{"formula": "O20 V5 W3", "sg": "P1", "xc": "r2SCAN+U", "distance between the nearest vanadium and oxygen atoms [Å]": 1.59, "distance between the nearest tungsten and oxygen atoms [Å]": 1.75}
{"formula": "N8 Si5 Sr2", "sg": "Pmn21", "xc": "r2SCAN", "distance between the nearest silicon and nitrogen atoms [Å]": 1.66, "distance between the nearest strontium and nitrogen atoms [Å]": 2.55}
{"formula": "B4 Ba1 O7", "sg": "Pnma", "xc": "r2SCAN", "distance between the nearest boron and oxygen atoms [Å]": 1.41, "distance between the nearest barium and oxygen atoms [Å]": 2.70}
{"formula": "BaHfS3", "sg": "Pnma", "xc": "r2SCAN", "distance between the nearest hafnium and sulfur atoms [Å]": 2.52, "distance between the nearest barium and sulfur atoms [Å]": 3.17}
{"formula": "Bi8 Te3", "sg": "R-3m", "xc": "r2SCAN+rVV10", "smallest bismuth–bismuth separation d_min [Å]": 3.06, "distance between the nearest bismuth and tellurium atoms [Å]": 3.08}
{"formula": "Cl1 H1 S1 Sr1", "sg": "C2/m", "xc": "r2SCAN+rVV10", "distance between the nearest hydrogen and sulfur atoms [Å]": 1.34, "distance between the nearest strontium and chlorine atoms [Å]": 2.90}
{"formula": "Ga3AlSb4", "sg": "P-43m", "xc": "r2SCAN+rVV10", "distance between the nearest gallium and antimony atoms [Å]": 2.65, "distance between the nearest aluminum and antimony atoms [Å]": 2.66}
{"formula": "Al1 As3 In2", "sg": "I-4m2", "xc": "r2SCAN+rVV10", "distance between the nearest aluminum and arsenic atoms [Å]": 2.48, "distance between the nearest indium and arsenic atoms [Å]": 2.61}
{"formula": "Ba2 Ni1 O4", "sg": "I4/mmm", "xc": "r2SCAN", "distance between the nearest nickel and oxygen atoms [Å]": 1.89, "distance between the nearest barium and oxygen atoms [Å]": 2.70}
{"formula": "Ni1 P1 V1", "sg": "Pnma", "xc": "r2SCAN", "distance between the nearest nickel and phosphorus atoms [Å]": 2.23, "distance between the nearest vanadium and phosphorus atoms [Å]": 2.44}
{"formula": "Ba6Bi3O2", "sg": "I4/mmm", "xc": "r2SCAN+rVV10", "distance between the nearest barium and oxygen atoms [Å]": 2.53, "distance between the nearest barium and bismuth atoms [Å]": 3.60}
{"formula": "cubic perovskite SrSiO3", "xc": "r2SCAN", "distance between the nearest silicon and oxygen atoms [Å]": 1.83, "distance between the nearest strontium and oxygen atoms [Å]": 2.59}
{"formula": "3R-MoS2", "sg": "R3m", "xc": "r2SCAN+rVV10", "distance between the nearest molybdenum and sulfur atoms [Å]": 2.40}
{"formula": "Sr4Ta2O9", "sg": "P63/m", "xc": "r2SCAN", "distance between the nearest tantalum and oxygen atoms [Å]": 1.89, "distance between the nearest strontium and oxygen atoms [Å]": 2.46}
{"formula": "Cu2MgSiSe4", "sg": "Pmn21", "xc": "r2SCAN", "distance between the nearest silicon and selenium atoms [Å]": 2.29, "distance between the nearest copper and selenium atoms [Å]": 2.40, "distance between the nearest magnesium and selenium atoms [Å]": 2.56}
{"formula": "Ba2 Rh1", "sg": "P63mc", "xc": "r2SCAN+rVV10", "distance between the nearest barium and rhodium atoms [Å]": 3.03}